Compound & Space group & Method & Average Nd vibrational frequency ω$_{av}$ [cm^-1] & Average O vibrational frequency ω$_{av}$ [cm^-1] & Average Cl vibrational frequency ω$_{av}$ [cm^-1] \\
\hline
NdOCl & P4/nmm & r²SCAN & 139 & 418 & 161 \\